gaseous IrI2, name: iridium diiodide / CCSD(T)//ωB97X-D3(BJ) (remark: not checked against measurements) / ionization energy without geometry relaxation: 9.03 eV / EA_adiab: 3.26 eV
gas-phase ion-pair formation e⁻ + hfac → CF3CCHC(O)CF3⁺ (rearranged) + O⁻ + e⁻, parent molecule: the neutral radical of the hexafluoroacetylacetonato ligand / r2SCAN-D4//ωB97X-D3(BJ) (remark: not checked against measurements) / thermochemical threshold at 0 K: 12.25 eV
Rh [Fm-3m], step-edge kink (close-packed B step with triangular microfacets) on the (111) facet, calculated on vicinal (13 15 7) with 7.7 Å wide terraces and a kink–kink distance of 9.3 Å, no reconstruction / r2SCAN+rVV10 on rescaled PBEsol geometries (remark: this method missed its lab check; run without spin, though a magnetic state lies lower) / kink formation energy E_k: 283 meV / inverse linear density of thermal kinks estimated at 25 °C with no kink–kink interaction: 8100 nm / inverse linear density of thermal kinks estimated at 200 °C with no kink–kink interaction: 140 nm / inverse linear density of thermal kinks estimated at 400 °C with no kink–kink interaction: 18 nm
Al in place of one Ru atom 4.2 Å below the Al/Ru-terminated RuAl(110) surface / r2SCAN+rVV10 on rescaled rev-vdW-DF2 geometries (remark: the same calculation in rev-vdW-DF2 missed its lab check on pure metals; the slab may have a lower magnetic state) / ΔE_sub (Al from Al(s), Ru to Ru(s)): 0.19 eV